| Formula | Symmetry | System | Functional | Lowest optical phonon at the zone centre (negative if imaginary) [cm⁻¹] |
|---|---|---|---|---|
| ZnAgCuGeS4 | I-4 | +2.25% shear strain between [110] and [001] | PET-OMAD-S (machine-learned potential) | 59.77 |